Simulation summary

PBEsol on r²SCAN geometries run on hexagonal Ru (P6₃/mmc), Os replacing Ru at the I_2 fault, (0001) plane, (remark: not checked against measurements) finished: segregation energy (on the site nearest the fault plane, negative if bound) = 0.015 eV, segregation energy (on the lowest site near the fault, negative if bound) = -0.006 eV